Simulation summary

Br6 K2 Se1 [Fm-3m, no. 225], (001) biaxial strain, ε = -0.5% / GLLB-SC / CBM effective mass: 0.37 m₀
anti-Ruddlesden-Popper Ca4Sb2O, (001) biaxial strain, ε = +1.6% / PBE+D3 / CBM effective mass: 0.23 m₀
Al3 In1 O6 [Cm, no. 8], keeping the GaAl3O6 lattice / LDA / CBM effective mass: 0.37 m₀
O3 Sr1 Ti1 [Amm2, no. 38] / WC / CBM effective mass: 0.64 m₀ [experimental value: O3 Sr1 Ti1 (phase not stated): electron mass 5.1 m_e (7.5e+19 carriers per cm³, 4.2 K, density-of-states, all ellipsoids, n-type hydrogen-reduced, magnetic susceptibility)]
Al2 La1 O6 Y1 [R32, no. 155], uniaxially strained by -1.2% along [0001] / PBEsol / CBM effective mass: 1.27 m₀
Mg5 O6 Sn1 [Cm, no. 8] / PBEsol / CBM effective mass: 0.58 m₀
Mg6SeTe5 [Cm] / PBE+D3 / CBM effective mass: 0.18 m₀
La1 Lu1 O3 [Pnma, no. 62], (010) biaxial strain, ε = -0.8% / PBEsol / CBM effective mass: 1.91 m₀
Nb1 O10 Ta3 [Pm, no. 6] / vdW-DF-C09 / CBM effective mass: 0.54 m₀
Ba1 O6 Sb1 Ta1 [F-43m, no. 216], keeping the SrTaSbO6 lattice / PBE / CBM effective mass: 0.37 m₀
cubic BaTiO3 [Pm-3m], +0.5% uniaxial strain along [110] / PBEsol / CBM effective mass: 0.57 m₀ [experimental value: unstrained BaTiO3 (P4mm): electron mass 6.5 m_e]
ZrPtS4 [P2/m], -1.5% uniaxial strain along [010] / PBEsol / CBM effective mass: 0.41 m₀
Al1 Ga1 Sb2 [P3m1, no. 156], uniaxially strained by +0.75% along [11-20] / PBE+D3 / CBM effective mass: 0.04 m₀
Hf3 O8 Sn1 [Amm2, no. 38] / PBEsol / CBM effective mass: 0.52 m₀
O6 Pb2 Sn1 Ti1 [R3m, no. 160] / PBEsol+U / CBM effective mass: 0.36 m₀
SnGeO4 [P321], at 1 GPa / PBEsol / CBM effective mass: 0.41 m₀
B2 Hg1 O6 Sr2 [R-3m, no. 166], keeping the Ba2HgB2O6 lattice / r2SCAN / CBM effective mass: 0.38 m₀
PbSe, sheet, +2.4% biaxial strain in its plane / r2SCAN / CBM effective mass: 0.15 m₀
spinel CoRh2O4, (001) biaxial strain, ε = -1% / r2SCAN / CBM effective mass: 0.53 m₀
In3AlP2As2 [Cm] / PBEsol / CBM effective mass: 0.05 m₀
Hf1 Pt1 S2 Se2 [Pm, no. 6], [010], [100] shear strain component = +2.25% / PBE+D3(BJ) / CBM effective mass: 0.50 m₀
Ba2 O9 Sr1 Ti3 [Amm2, no. 38], (001) biaxial strain, ε = -0.5% / PBE / CBM effective mass: 0.62 m₀
ScPb2NbO6 [Amm2], -1% biaxial strain in the (001) plane / PBEsol (remark: doubtful) / CBM effective mass: 0.99 m₀
YLuTa2O8 [C2] / mBJ (remark: doubtful) / CBM effective mass: 2.10 m₀
Lu2 Mg1 O4 [I4/mmm, no. 139], keeping the MgSc2O4 lattice / LAK / CBM effective mass: 0.39 m₀
H6 Li1 Na1 Si1 [F-43m, no. 216] / PBE / CBM effective mass: 0.47 m₀
Ag1 Cu1 Ga2 O4 [P-6m2, no. 187] / PBEsol / CBM effective mass: 0.42 m₀
Ba1 Hf1 O9 Si3 [P-6c2, no. 188], (0001) biaxial strain, ε = +0.8% / mBJ (remark: doubtful) / CBM effective mass: 2.50 m₀
F6 Ge1 Rb2 [P-3m1, no. 164] / RPBE / CBM effective mass: 0.70 m₀
Ba1 Ga2 O6 Zr1 [P4/mmm, no. 123] / PBEsol / CBM effective mass: 0.61 m₀
Ga2 S2 Te1 [I41md, no. 109], (001) biaxial strain, ε = +2.4% / LDA (remark: doubtful) / CBM effective mass: 0.41 m₀
SnGe5N8 [R-3m], -0.8% biaxial strain in the (11-20) plane / PBE+D3(BJ) / CBM effective mass: 0.19 m₀